{"formula": "GaGeSe", "sg": "R-3m", "xc": "r2SCAN+D4", "net magnetic moment μ [μB/atom]": 0.00}
{"formula": "C3Hf2Mo2", "sg": "C2/m", "xc": "r2SCAN", "modulus of rigidity (G) [GPa]": 129, "Young's modulus [GPa]": 325}
{"formula": "AlPSeZn", "sg": "R3m", "xc": "r2SCAN", "bulk modulus B0 [GPa]": 77}
{"formula": "CoH6Mg2", "sg": "P4_2/mnm", "xc": "r2SCAN", "width of the transparency window above the lowest plasmon [eV]": 0.98, "photon-energy span of the hyperbolic band [eV]": 0.40, "CIELAB chroma": 9, "CIELAB L*": 47, "a*": -4, "b* component in CIE L*a*b* color space": -8}
{"formula": "K4ZnBi2", "sg": "R-3m", "xc": "HSE06+D3", "calculated Eg (direct) [eV]": 1.13, "ρ [g/cm3]": 3.65, "energy above the lowest-energy combination of other phases [meV/atom]": 45}
{"formula": "RuSb3", "sg": "Im-3", "xc": "r2SCAN", "modulus of rigidity (G) [GPa]": 35, "Young's modulus [GPa]": 94}
{"formula": "In2GeTe3", "sg": "Immm", "xc": "r2SCAN, for the best-conducting or the mean polarisation", "remark": "above a zero of ε1 at 1.68 eV that is too damped to count", "energy of the lowest-lying plasmon mode for the most conducting or the mean polarization [eV]": 14.53}
{"formula": "Ga4GeRu2Zn", "sg": "P4_2/m", "case": "temperature: 300", "xc": "Boltzmann equation in r2SCAN", "κl,avg (300 K, phonon BTE, r2SCAN) [W/(m·K)]": 4.39, "lattice contribution to the thermal conductivity along the least conducting axis at room temperature, calculated by solving the BTE with the r²SCAN functional [W/(m·K)]": 3.92, "ratio of maximum to minimum directional lattice thermal conductivity at room temperature from the Boltzmann transport equation with the r2SCAN functional": 1.18, "average phonon linewidth-to-frequency ratio at room temperature from the Boltzmann transport equation with r2SCAN [%]": 1.44, "relative coherence contribution to the lattice thermal conductivity at room temperature (BTE, r2SCAN) [%]": 6.29}
{"formula": "AuBiInPt", "sg": "Pmm2", "xc": "r2SCAN", "modulus of rigidity (G) [GPa]": 28, "Young's modulus [GPa]": 77}
{"formula": "1T-titanium ditelluride", "sg": "P-3m1", "experiment": "density = 6.26 g/cm³ (CdI2 type, X-ray diffraction)", "xc": "optB86b-vdW", "ρ [g/cm3]": 6.34, "energy above the lowest-energy combination of other phases [meV/atom]": -28, "Fermi-level density of states [per eV per atom]": 0.50}
{"formula": "FGe4H5Pd2Rh2Sr5", "sg": "I-4m2", "xc": "r2SCAN", "ΔEf [eV atom⁻¹]": -0.97}
{"formula": "CdS", "sg": "P63/mmc", "case": "(0001) surface", "xc": "r2SCAN+D4", "surface energy γ [J/m2]": 0.32}
{"formula": "ScTi2Ru3", "sg": "P4/mmm", "xc": "PBEsol", "bulk modulus B0 [GPa]": 205}
{"formula": "O12TeTl6", "sg": "R-3", "xc": "r2SCAN", "bulk modulus B0 [GPa]": 137}
{"formula": "GeSi7C8", "sg": "P-4m2", "xc": "r2SCAN", "ρ [g/cm3]": 3.60, "energy above the lowest-energy combination of other phases [meV/atom]": 51, "cohesive energy [eV atom⁻¹]": 6.30}
{"formula": "rhodium(III) oxide(II)", "xc": "HSE06", "highest principal lattice thermal conductivity at room temperature from the Peierls–Boltzmann equation with the HSE06 hybrid functional [W/(m·K)]": 58.95}
{"formula": "BaMgP2Zn", "sg": "P3m1", "xc": "r2SCAN+rVV10", "bulk modulus B0 [GPa]": 60}
{"formula": "AlC4LiN8Sr2", "sg": "Pban", "xc": "r2SCANh", "calculated E_gap [eV]": 5.23}
{"formula": "AlC3NSi3", "sg": "P3m1", "case": "temperature: 300", "xc": "HSE06", "highest principal lattice thermal conductivity at room temperature from the Peierls–Boltzmann equation with the HSE06 hybrid functional [W/(m·K)]": 370.94, "Tr(κL)/3 of the isotope-pure crystal at room temperature from the phonon Boltzmann equation with HSE06 [W/(m·K)]": 345.67, "proportion of heat-carrying phonon scattering due to 4-phonon interactions at room temperature (Peierls-Boltzmann equation, HSE06 hybrid functional) [%]": 1.4, "MFP below which phonons contribute 50% of κ_lat at room temperature (HSE06, BTE) [nm]": 552.2, "a-axis lattice thermal conductivity at room temperature (BTE, HSE06) [W/(m·K)]": 370.94, "BTE-calculated LTC along the b axis at room temperature using HSE06 [W/(m·K)]": 370.94}
{"formula": "C4NNb4Ta", "sg": "C2/m", "xc": "r2SCAN", "net magnetic moment μ [μB/atom]": 0.00}
{"formula": "MgRuSn4", "sg": "I4/mcm", "xc": "r2SCAN", "imaginary part of the interband dielectric function averaged over 800–2500 nm": 25.8, "mean absorption cross section per unit volume of a small sphere in water at wavelengths from 700 to 1350 nm [μm² per μm³]": 2.0, "mean absorption cross section per unit volume of a small sphere in water at wavelengths from 400 to 700 nm [μm² per μm³]": 9.0}
{"formula": "HgTe5Zn4", "sg": "P2_1", "case": "(301) slab", "xc": "r2SCAN+rVV10", "surface energy γ [J/m2]": 0.35}
{"formula": "MgP2Sn", "sg": "P-4m2", "case": "bands: hse06, direction: fastest, kelvin: 300, field: 20, length: 50", "xc": "ensemble Monte Carlo (on r2SCAN's valleys corrected by HSE06)", "maximum of the electron velocity–field curve [10⁷ cm/s]": 1.61, "electric field to reach 90% of the maximum electron drift velocity [kV/cm]": 19, "drop in electron drift velocity from its peak to its value at twice the peak field [%]": 15, "electron vd (20 kV/cm) [10⁷ cm/s]": 1.47, "average electron energy at 20 kV/cm [eV]": 0.116, "electron ⟨v⟩ over the first 50 nm travelled at F = 20 kV/cm [10⁷ cm/s]": 1.32}
{"formula": "MgCo6Si6", "sg": "P6/mmm", "xc": "r2SCAN", "average volume per atom [Å^3/atom]": 11.6}
{"formula": "B1 magnesium telluride", "case": "temperature: 300", "xc": "r2SCAN+rVV10", "maximum directional lattice thermal conductivity at room temperature from the Boltzmann transport equation with r2SCAN [W/(m·K)]": 5.14, "direction-averaged phonon thermal conductivity of the isotopically pure crystal at room temperature from the Boltzmann transport equation with r2SCAN [W/(m·K)]": 5.23, "four-phonon contribution to the total scattering rate of heat-carrying phonons at room temperature (BTE, r2SCAN) [%]": 22.3, "Λ at κ_cum/κL = 0.5 (r2SCAN phonon BTE, 300 K) [nm]": 47.0, "r2SCAN phonon thermal conductivity in the a direction at room temperature from Boltzmann transport theory [W/(m·K)]": 5.14, "κL along b at room temperature (r2SCAN, phonon BTE) [W/(m·K)]": 5.14}
{"formula": "Y2W3O12", "sg": "P-1", "case": "temperature: 300", "xc": "Boltzmann equation in PET-MAD, on a structure that the potential relaxed and DFT didn't", "κC/(κP + κC) at room temperature (phonon BTE, ML potential) [%]": 34.00, "MLIP-BTE ratio of four-phonon to total scattering for heat-conducting modes at room temperature [%]": 9.0, "MFP below which phonons contribute 50% of κ_lat at room temperature (ML potential, BTE) [nm]": 7.6, "aa component of the lattice thermal conductivity tensor at room temperature (phonon Boltzmann equation, ML interatomic potential) [W/(m·K)]": 1.61, "κL along b at room temperature (BTE, MLIP) [W/(m·K)]": 1.42, "κL,c(300 K) from MLIP + phonon BTE [W/(m·K)]": 1.49}
{"formula": "InGaO2", "sg": "R3m", "xc": "HSE06+D3", "net magnetic moment μ [μB/atom]": 0.00}
{"formula": "AlO6PSn", "sg": "P312", "case": "temperature: 300, grain: 20", "xc": "r2SCAN", "lattice thermal conductivity κL in the c direction at room temperature from the phonon BTE with the r2SCAN functional [W/(m·K)]": 29.59}
{"formula": "Al2Ga3KP6Sn", "sg": "P3m1", "xc": "HSE06", "net magnetic moment μ [μB/atom]": 0.00}
{"formula": "HgTe", "sg": "F-43m", "experiment": "band gap = 0.0 eV (300 K)", "xc": "HSE06", "calculated E_gap [eV]": 0.00}
{"formula": "Ba2CuO3", "sg": "Immm", "xc": "r2SCAN+U", "ΔEf [eV atom⁻¹]": -2.25}
{"formula": "MnOs3B8", "sg": "P63/mmc", "xc": "PBEsol", "ρ [g/cm3]": 11.48, "energy above the lowest-energy combination of other phases [meV/atom]": -20, "Fermi-level density of states [per eV per atom]": 0.23}